{"compound": "free-standing (110) film of 14 cation layers cut from zinc blende (F-43m) ZnO", "system": "indexed on a 4.5 × 4.5 × 4.5 Å cell, bare", "method": "r2SCAN+rVV10", "remark": "not checked against measurements", "in-plane surface stress τ in the direction of the 3.21 Å cell vector (positive in tension) [N/m]": -1.41, "surface stress f_⊥ (perpendicular to the 3.21 Å cell edge, positive for tension) [N/m]": -0.01, "magnitude of the shear component of the surface stress along the 3.21 Å axis [N/m]": 0.00}